Calculated properties

r²SCAN predicts that cubic CuV [Pm-3m, cubic] (remark: doubtful: the cell is unstable against strain in DFT) has an arithmetic mean of the Voigt and Reuss shear moduli of 37.90 GPa, a Young's modulus (Voigt–Reuss–Hill average) of 106.5 GPa, a second-order elastic constant C11 of 196.7 GPa, a second-order elastic constant C12 of 180.4 GPa, a second-order elastic constant C44 of 90.94 GPa and an isotropic Poisson ratio (VRH) of 0.405.